* zero-bias MIM junction of FE Hf₀.₅Zr₀.₅O₂(111) (Pca2_1) with Ru(0001) on both sides, 6 cation planes thick, ordered alloy, hcp Ru strained to fit the film, abrupt single-domain model, polarization counted from cubic fluorite, with Al in place of the metal of the electrode's first plane at its top interface, polarized away from the top interface, at the interface that the polarization points toward: r2SCAN+rVV10 (remark: not checked against measurements) number of contacts from film Hf to electrode Ru, normalized by interface area 13.3 per nm², shortest Hf(film)–Ru(electrode) distance 2.96 Å, average Hf(film)–Ru(electrode) bond length 3.26 Å
* surface obtained by adding 5.1 HBr units per nm² to clean Si(100) with p(2×2) dimer buckling, recoil ejection of SiH2 from the surface, whole SiH₂ group kicked along the outward surface normal, 2 Si–Si bonds to the surface, group's Si atom 2.05 Å below the topmost atom, 1.18 nm² cell, 0 K: RPBE on r2SCAN geometries (remark: the same calculation in r2SCAN missed its lab check on differences between elements' cohesive energies) rigid separation energy of neutral SiH₂ from the surface (no atoms relaxed) 4.34 eV